crystal & space group & case & functional & remark & mean atomic volume [Å3/atom] \\
\hline
Al4NAs3 & Amm2 & - & PET-OMAD-S (machine-learned potential) & - & 19.2 \\
Cu1 Ga1 La1 Ni1 & R3m & - & hybrid DFT (HSE06) & - & 19.1 \\
SrTe & P63/mmc & at 4.5 GPa & hybrid DFT (HSE06) & - & 34.2 \\
C6 N6 O3 & P6$_3$/m & external pressure of 2 GPa & MACE-MPA-0+D3(BJ) (machine-learned potential) & doubtful: it relaxed to a cell whose proportions differ from the given one's by over 8% & 12.2 \\